r2SCAN gives an O atom (bonded to 2 In and 1 Ga; 2.44 Å from the defect) (the higher in shift of 2 such) at interstitial H (charge -1; as H on metal; nearest metals In at 2.0 Å, In at 2.1 Å, In at 2.1 Å, In at 2.4 Å and In at 4.0 Å) in amorphous InGaO_x (In/Ga = 3/1) (remark: not checked against measurements; a learned potential made the glass; usually not the lowest form at this charge; without the cell's charged background, about 0.2 eV higher per unit of positive charge; with the core hole its sign may differ) an O 1s binding energy shift in the initial-state approximation, relative to the O mean in the pristine film of -0.11 eV and an initial-state chemical shift of the O 1s XPS binding energy from the same atom's defect-free value of -0.30 eV.